Calculated properties

| Compound | Symmetry | Functional | Remark | Energy relative to the C222 order with 100% unlike pairs [meV/atom] |
|---|---|---|---|---|
| Cs2Cu2HfSe4 | P1, No. 1 | WC | doubtful: it includes the strain energy of another functional's geometry | 111.4 |
| K2Au2ZrTe4 | C2, No. 5 | B1WC | doubtful: it includes the strain energy of another functional's geometry | 127.4 |